Computed values

Crystal & Space group & Case & Method & Lattice constant a [Å] & Lattice constant b [Å] & Lattice constant c [Å] & Density [g/cm³] & Mean distance to the nearest neighbour [Å] & Shortest distance from Si to its first shell of neighbours [Å] \\
\hline
Ni$_{3}$PtTi$_{4}$Si$_{4}$ & Pm, monoclinic & -1.2% biaxial strain in the (001) plane & DFT-r2SCAN & 6.115 & 3.632 & 7.136 & 7.072 & 2.393 & 2.254 \\